DFT results

DFT-r2SCAN run on inverse spinel Mg2SnO4 in Imma (remark: the crystal is unstable) finished: decomposition energy per O₂ released = 5.61 eV per molecule
DFT-r2SCAN run on triclinic BiZrO₄ in P1̄, triclinic (remark: the crystal is unstable) finished: decomposition energy per O₂ released = -1.57 eV per molecule
DFT-r2SCAN run on MgSn2O5 in Cmcm (remark: the crystal is unstable) finished: decomposition energy per O₂ released = 5.30 eV per molecule